Computed values

compound; space group; case; method; remark; result
freestanding (110)-oriented monoclinic ZrO2 (P21/c) thin film with a thickness of 8 cation layers; -; added O coverage of 3 per 39 Å² on each face, bound as peroxide; r²SCAN+rVV10; not checked against measurements; "spacing between cation layers 1 and 2 (counted from the surface, mean of both faces) 1.395 Å; spacing between cation layers 2 and 3 (counted from the surface, mean of both faces) 2.175 Å; spacing between cation layers 3 and 4 (counted from the surface, mean of both faces) 1.508 Å; spacing between cation layers 4 and 5 (counted from the surface, mean of both faces) 2.131 Å"
hydroxylated wurtzite ZnO(0001), with 5.6 bridging OH per nm²; -; "surface Zn atom (bonded to 3 O, and to O of the adsorbate; 1.4 Å below the adsorbate-free surface's top heavy atom) beside the adsorbed product of the step O-InMe2* + H2O → O-InMe(OH)* + CH4 (earlier: InMe3 binds at O-H and loses Me as CH4), coverage 0.92 per nm²"; HSE06 ΔSCF on r²SCAN+rVV10 geometries; "its lab check passed, but had no case like this; the slab has an unscreened polarization field; the slab's own field lowers the top's lines by roughly 0.2 eV against the substrate's; the product may have lower forms"; core-level Zn 2p3/2 binding-energy shift (relative to the substrate's own line) -0.02 eV
polar orthorhombic ZrO2 (space group Pca2_1) with 3.12% of the cations replaced by Sc and 3.12% by Ta; -; zero stress, one Zr30ScTaO64 SQS supercell, best unconstrained minimum-energy path found for switching 32 f.u.; HSE06 on r²SCAN+rVV10 geometries; not checked against measurements; switching barrier 38.7 meV per formula unit
Nb; Im-3m; Fe on Nb's site; r²SCAN + defect scattering theory; it's magnetic in only some functionals; residual resistivity in the dilute limit 2.21 μΩ cm per at.%
Ga2O3 (amorphous); -; "O atom (bonded to 3 Ga; 3.92 Å from the defect) at interstitial H (charge -1; as H on metal; nearest metals Ga at 1.6 Å, Ga at 1.7 Å, Ga at 2.5 Å, Ga at 2.6 Å and Ga at 3.2 Å)"; LAK on r²SCAN geometries; "such values missed their lab check; a learned potential made the glass; usually not the lowest form at this charge"; quadrupole coupling C_Q of ¹⁷O 5.44 MHz
a-TiO2 (4.1 OH/nm²); -; "MoCl5 adsorbed on a full inhibitor layer of ethanol (bound by EtOH + OH* → C2H5O* + H2O; 4.1 per nm²), less one molecule per cell,, 1.46 nm² slab cell, gas phase at 10 Pa"; transition-state theory on optB88-vdW//r²SCAN+rVV10; "not checked against measurements; one patch of a glass that a learned potential made; with estimated vibrations"; log10 of the equilibrium fractional coverage by the intact molecule, ignoring reactions (400 °C) -3.8
gaseous S3; -; name: trisulfur; ωB97M-V without VV10//ωB97X-D3(BJ); not checked against measurements; mean static electronic polarizability 10.2 Å³
Mo native oxide, modeled as a-MoO3 with 4.1 OH/nm²; -; "reaction hexyne → C6H10* (in which its C bonds to the surface's O; hexyne = 3-hexyne), 1.46 nm² slab cell, gas phase at 10 Pa"; transition-state theory on r²SCAN+rVV10; "this method missed its lab check on sticking probabilities; one patch of a glass that a learned potential made; the path was followed in a higher electronic state; with estimated vibrations"; "log10 of the net rate per site in s⁻¹, ignoring competing reactions (150 °C) -8.0; log10 of the net rate per site in s⁻¹, ignoring competing reactions (250 °C) -6.6; log10 of the net rate per site in s⁻¹, ignoring competing reactions (350 °C) -5.7; log10 of the net rate per site in s⁻¹, ignoring competing reactions (450 °C) -4.9"
K adatom on freestanding monolayer 1T-HfS2; -; -; hybrid DFT (HSE06); "depends on the cell's size; not checked against measurements"; formation energy when neutral (from bcc K) -1.61 eV
InGaZnO4 (amorphous); -; "Ga atom (neighbours O at 1.79, 1.85, 1.88 and 1.92 Å; nearest metal Ga at 3.09 Å; 2.33 Å from the defect) at interstitial H (charge +1; as a hydroxyl; nearest metals Zn at 2.2 Å, Ga at 2.3 Å, In at 2.4 Å, In at 2.6 Å and Zn at 2.7 Å)"; DFT (r2SCAN); "not checked against measurements; a learned potential made the glass; without the cell's charged background, about 0.2 eV higher per unit of positive charge; with the core hole its sign may differ"; "initial-state Ga 1s binding-energy shift (relative to its element's mean in the defect-free film) 0.57 eV; initial-state Ga 1s binding-energy shift (relative to the same atom without the defect) 0.53 eV"
clean mixed-dimer InP(001)-(2×4) surface; -; neutral Sb atom on P's site, 2.77 nm² simulation cell; rev-vdW-DF2//r²SCAN+rVV10; r2SCAN+rVV10 missed its lab check; "segregation energy from the seventh atomic layer to the top atomic layer (negative if favourable) -0.80 eV; segregation energy from the seventh atomic layer to the third atomic layer (negative if favourable) -0.35 eV; segregation energy from the seventh atomic layer to the fifth atomic layer (negative if favourable) -0.10 eV"
CF adsorbed on α-cristobalite SiO2(101) with 4.9 single silanols per nm²; -; coverage 0.61 per nm², reacted: CHOF (with OH from the surface, on Si); ωB97M-V//r²SCAN+rVV10; "the same calculation in r2SCAN+rVV10 missed its lab check; other products may be lower"; reactive adsorption energy from the gas (negative if exothermic) -1.75 eV
wurtzite Zn0.67Mg0.33O doped with 16.7% Be on the cation sites; -; zero external stress, single Zn24Mg16Be8O48 SQS cell, concerted ferroelectric switching via layered hexagonal geometry; DFT (r2SCAN); not checked against measurements; "switching barrier 104.3 meV per formula unit; energy of the reversed state relative to the start, with the dopants left in place -0.5 meV per formula unit; spontaneous polarization (half the charge switched along c) 86.2 μC/cm²"
the aqueous cleavage of the Ga-P bond of Ga(OH)2(H2O)-PH2 (a cluster model of GaP) by OH⁻; -; 3 further explicit waters, etchant at 1 mol/L, hydrolysis; PBE0-D3(BJ)/SMD//B3LYP-D4; "this method missed its lab check; the metal has fewer neighbors than in many solids, so may react far more easily than its film; the metal may hold too few waters; ωB97M-V's barriers on metals are below measured ones"; "Gibbs energy barrier at 25 °C (largest rise from the reactants or any minimum reached first) 89.0 kJ/mol; log10 of the Eyring rate per bond in s⁻¹ (25 °C, 1 mol/L of etchant) -2.8"
intermediate in the gas-phase addition of BH3 to OsO4 to form OsH(O)3(BH2O); -; spin multiplicity 1, containing both the breaking and the forming bonds; ωB97X-D3(BJ); -; "B-H distance (bond that the reaction breaks) 1.30 Å; B-H Mayer bond order (bond that the reaction breaks) 0.64; Os-H distance (bond that the reaction forms) 1.96 Å; Os-H Mayer bond order (bond that the reaction forms) 0.28; B-O distance (bond that the reaction forms) 1.54 Å; B-O Mayer bond order (bond that the reaction forms) 0.68"
buckhornite (Pb2BiAuTe2S3); -; crystal structure from r2SCAN, cell edges a, c, b in order of increasing length; HSE06 + Boltzmann transport with a constant mean free path; "not checked against measurements; without dispersion, so weakly bound layers or chains may lie too far apart"; "transverse orbital magnetoresistance Δρ/ρ (averaged over three axes, with field times mean free path at 100 T nm) 1.4 %; transverse orbital magnetoresistance Δρ/ρ (averaged over three axes, with field times mean free path at 1000 T nm) 73 %; longitudinal orbital magnetoresistance Δρ/ρ (averaged over three axes, with field times mean free path at 100 T nm) 0.29 %; longitudinal orbital magnetoresistance Δρ/ρ (averaged over three axes, with field times mean free path at 1000 T nm) 3.4 %"
Mo/N-terminated β-Mo2N(001) with adsorbed CH2OH; -; -; optB88-vdW//rev-vdW-DF2; "the same calculation in rev-vdW-DF2 missed its lab check; the program warned about an electronic state"; formation energy (against CH4(g), H2O(g) and H2(g)) 0.42 eV
adsorption of N2O on Ta-terminated θ-TaN(0001) (bare); -; molecular adsorption, coverage 1.12 nm⁻²; vdW-DF2; "the same calculation in r2SCAN+rVV10 missed its lab check; the surface is metastable, as it has a lower form; at best metastable, as a reacted form is lower in r2SCAN+rVV10"; adsorption energy (negative if bound) -2.86 eV
a-In–Ga–Zn–O with cation ratio In:Ga:Zn = 1:4:1; -; "O atom (bonded to 4 Ga; 2.78 Å from the defect) at an O vacancy (charge 0; the missing O was bonded to 3 Ga; nearest metals Ga at 1.6 Å, Ga at 1.7 Å, Ga at 2.4 Å, Ga at 2.8 Å and Ga at 3.2 Å)"; DFT (r2SCAN); "not checked against measurements; a learned potential made the glass; with the core hole its sign may differ"; "initial-state O 1s binding-energy shift (relative to its element's mean in the defect-free film) 0.58 eV; initial-state O 1s binding-energy shift (relative to the same atom without the defect) 0.17 eV"
bcc Mo(100) under a thin melt-quenched Ru layer; -; 30×10¹⁴ atoms/cm² in the layer, 2-sample average, 159 Å² lateral cell; DFT (r2SCAN); "not checked against measurements; a learned potential made the layer; the bare face reconstructs in this cell; so thin a layer can crystallize, which makes the result depend on the cell"; "fraction of reflected electrons that keep their in-plane wavevector 0.42; fraction of electrons reflected into another band 0.44"
gas-phase reaction AlH3 → AlH2 + H; -; -; a collision-limit estimate on r²SCAN-D4//PBE0-D3(BJ); not checked against measurements; "log10 of an upper bound on the high-pressure rate constant in s⁻¹ (200 °C) -20.3; log10 of an upper bound on the high-pressure rate constant in s⁻¹ (300 °C) -13.8; log10 of an upper bound on the high-pressure rate constant in s⁻¹ (400 °C) -9.2"
zinc-blende GaP; F-43m; B on P's site, charge -2, no free-carrier scattering, 1e20 defects/cm³; r²SCAN + T-matrix and Boltzmann transport; "this method missed its lab check on dopants that give free carriers; the defect's scattering is probably a little low"; lattice thermal conductivity at 300 K (with only the defect's force-constant change) 78.8 W/(m K)
Ru(EtCp)2 adsorbed on Al-terminated RuAl(100); -; -; rev-vdW-DF2; -; "zero-point energy change on adsorption 0 eV; net Bader charge on the adsorbate -0.13 e; work function change on adsorption (one adsorbate per 1.61 nm²) -0.36 eV; highest harmonic wavenumber of the adsorbate 3148 cm-1"
β-Si3N4; -; silicon-site magnesium, M_tot = 1 μ_B at q = -1, M_tot = 0 μ_B at q = -2; DD-r²SCAN; -; "mass-weighted displacement ΔQ between the charge states (-1/-2) 1.09 amu^½ Å; largest displacement of an atom between the charge states (-1/-2) 0.10 Å"